* RuCo (space group P-3m1), using the RuRh cell parameters: PBE c-axis Drude plasma frequency 5.834 eV, product of resistivity and electron mean free path, averaged over directions 6.245 10⁻¹⁶ Ω m², product of resistivity and electron mean free path in the ab plane 6.547 10⁻¹⁶ Ω m², ρ × λ parallel to the c axis 5.717 10⁻¹⁶ Ω m²
* FeCo2Ni (space group P4/mmm): PBE c-axis Drude plasma frequency 6.428 eV, product of resistivity and electron mean free path, averaged over directions 6.772 10⁻¹⁶ Ω m², product of resistivity and electron mean free path in the ab plane 7.154 10⁻¹⁶ Ω m², ρ × λ parallel to the c axis 6.119 10⁻¹⁶ Ω m²
* IrCo2Ag (space group P4/mmm), using the TaCo2Ag cell parameters: PBE c-axis Drude plasma frequency 6.271 eV, product of resistivity and electron mean free path, averaged over directions 6.862 10⁻¹⁶ Ω m², product of resistivity and electron mean free path in the ab plane 7.148 10⁻¹⁶ Ω m², ρ × λ parallel to the c axis 6.354 10⁻¹⁶ Ω m²
* Co3Ag (space group P-6m2), on the lattice of Co3Pd: PBEsol c-axis Drude plasma frequency 4.934 eV, product of resistivity and electron mean free path, averaged over directions 7.924 10⁻¹⁶ Ω m², product of resistivity and electron mean free path in the ab plane 7.004 10⁻¹⁶ Ω m², ρ × λ parallel to the c axis 10.75 10⁻¹⁶ Ω m²
* TiCoAgAl (space group P4mm): PBE c-axis Drude plasma frequency 3.321 eV, product of resistivity and electron mean free path, averaged over directions 11.33 10⁻¹⁶ Ω m², product of resistivity and electron mean free path in the ab plane 9.317 10⁻¹⁶ Ω m², ρ × λ parallel to the c axis 19.94 10⁻¹⁶ Ω m²